Simulation summary

According to LDA on r2SCAN+rVV10 geometries, the Mo/o-Hf$_{0.5}$Zr$_{0.5}$O$_2$/Mo stack in short circuit ((001)-oriented Pca2_1 film, (110)-oriented metal) (film: ordered alloy of 8 cation planes, electrodes: bcc Mo strained to the film, interfaces: abrupt, single domain, P reference: cubic fluorite, added F at top interface: 1/2 per outermost cation, P direction: toward top interface) (remark: not checked against measurements; includes any change in the interface's reconstruction) has an energy change from the stoichiometric interface (relative to F2 at 0 K, uncorrected) of -4.43 eV per F added.
At the r2SCAN+rVV10 level, the Ru/o-Hf$_{0.5}$Zr$_{0.5}$O$_2$/Ru stack in short circuit ((111)-oriented Pca2_1 film, (0001)-oriented metal) (abrupt monodomain MFM stack, ordered alloy of 6 cation layers, hcp Ru strained to the ferroelectric, 1/2 additional F per terminal cation at the top electrode, P taken relative to cubic fluorite and pointing toward that electrode) (remark: not checked against measurements; includes any change in the interface's reconstruction) shows an energy change from the stoichiometric interface (relative to F2 at 0 K, uncorrected) of -4.01 eV per F added.